Computed values

Q: What does rev-vdW-DF2 give for Sr2IrZnH in R3m?
A: The theoretical band gap E_g is 0.00 eV.

Q: What does r²SCAN+D4 give for Ge2 S5 Sb2 in P3̄m1?
A: The theoretical band gap E_g is 0.58 eV.